{"formula": "isolated slab with 6 metal-atom layers built from bulk P21/c ZrO2 in the (010) orientation", "case": "1×2 cell, bare", "xc": "r²SCAN+rVV10", "remark": "not checked against measurements", "in-plane polar displacement of cations relative to anions at the film centre (magnitude) [Å]": 0.046, "out-of-plane polar displacement of cations relative to anions at the film centre (magnitude) [Å]": 0.000}
{"formula": "a free-standing (001) film of 5 cation layers cut from θ (C2/m) Al2O3", "case": "indexed on a 11.8 × 2.9 × 5.6 Å cell, bare", "xc": "r²SCAN+rVV10", "remark": "not checked against measurements", "in-plane polar displacement of cations relative to anions at the film centre (magnitude) [Å]": 0.039, "out-of-plane polar displacement of cations relative to anions at the film centre (magnitude) [Å]": 0.003}
{"formula": "unsupported 12-cation-layer HfO2 (100) slab cleaved from the tetragonal P42/nmc phase", "case": "indexed on a 3.6 × 3.6 × 5.2 Å cell, bare", "xc": "r²SCAN+rVV10", "remark": "not checked against measurements; it may have no barrier to the lower form; only metastable", "in-plane polar displacement of cations relative to anions at the film centre (magnitude) [Å]": 0.019, "out-of-plane polar displacement of cations relative to anions at the film centre (magnitude) [Å]": 0.011}
{"formula": "a free-standing (112) film of 8 cation layers cut from tetragonal (P42/nmc) Hf0.5Zr0.5O2", "case": "indexed on a 3.6 × 3.6 × 5.2 Å cell, Hf and Zr in alternate planes, with 2 H2O taken up on each face per 37 Å² cell", "xc": "r²SCAN+rVV10", "remark": "not checked against measurements; it may have no barrier to the lower form; only metastable", "in-plane polar displacement of cations relative to anions at the film centre (magnitude) [Å]": 0.042, "out-of-plane polar displacement of cations relative to anions at the film centre (magnitude) [Å]": 0.000}
{"formula": "substrate-free (001) film of beta-Ga2O3 (C2/m) made up of 4 cationic layers", "case": "indexed on a 12.2 × 3.0 × 5.8 Å cell, bare", "xc": "r²SCAN+rVV10", "remark": "not checked against measurements; it may have no barrier to the lower form; only metastable", "in-plane polar displacement of cations relative to anions at the film centre (magnitude) [Å]": 0.059, "out-of-plane polar displacement of cations relative to anions at the film centre (magnitude) [Å]": 0.030}